First-principles data

gaseous MgClI, name: chloroiodomagnesium by ωB97M-V//ωB97X-D3(BJ) -> I 5p character of the vertically ionized orbital 98 %, √⟨r²⟩ of the orbital emptied upon vertical ionization 1.5 Å
gaseous CH2FI, name: fluoroiodomethane by ωB97M-V//ωB97X-D3(BJ) -> I 5p character of the vertically ionized orbital 96 %, √⟨r²⟩ of the orbital emptied upon vertical ionization 1.5 Å
gaseous [GaI3]2, name: gallium triiodide dimer by ωB97M-V//ωB97X-D3(BJ) -> I 5p character of the vertically ionized orbital 98 %, √⟨r²⟩ of the orbital emptied upon vertical ionization 2.9 Å
gaseous AlMeI2, name: diiodo(methyl)aluminium by ωB97M-V//ωB97X-D3(BJ) -> I 5p character of the vertically ionized orbital 99 %, √⟨r²⟩ of the orbital emptied upon vertical ionization 2.5 Å
gaseous InI2, name: indium diiodide by ωB97M-V//ωB97X-D3(BJ) -> I 5p character of the vertically ionized orbital 45 %, In 5s character of the vertically ionized orbital 33 %, In 5p character of the vertically ionized orbital 17 %, fraction of the vertically ionized orbital outside the occupied free-atom shells 5 %, √⟨r²⟩ of the orbital emptied upon vertical ionization 2.4 Å
gaseous SiClI2, name: chlorodiiodosilyl radical by ωB97M-V//ωB97X-D3(BJ) -> I 5p character of the vertically ionized orbital 37 %, Si 3p character of the vertically ionized orbital 30 %, Si 3s character of the vertically ionized orbital 20 %, Cl 3p character of the vertically ionized orbital 10 %, √⟨r²⟩ of the orbital emptied upon vertical ionization 2.2 Å
gaseous CFI3, name: fluorotriiodomethane by ωB97M-V//ωB97X-D3(BJ) -> I 5p character of the vertically ionized orbital 100 %, √⟨r²⟩ of the orbital emptied upon vertical ionization 2.5 Å
gaseous InI3, name: indium triiodide by ωB97M-V//ωB97X-D3(BJ) -> I 5p character of the vertically ionized orbital 99 %, √⟨r²⟩ of the orbital emptied upon vertical ionization 2.0 Å